Crystal & Method & Shortest distance across [Å] & Interface dipole [eV] \\
\hline
P63/mmc Re(10-11) on P42/mbc SeO2(100) & r2SCAN+rVV10 & 1.90 & -0.994 \\
trigonal BaZnO2 (10-10) with an orthorhombic PtSi (011) overlayer & r2SCAN+rVV10 & 1.65 & 2.99 \\
rhombohedral RbSmSe2 (0001) with a face-centered cubic Au (111) overlayer & r2SCAN+rVV10 & 3.39 & 3.23 \\
tetragonal AlInAs2 (001) [zincblende (100)] with a tetragonal TiAl3 (001) overlayer & r2SCAN+rVV10 & 2.53 & 0.347 \\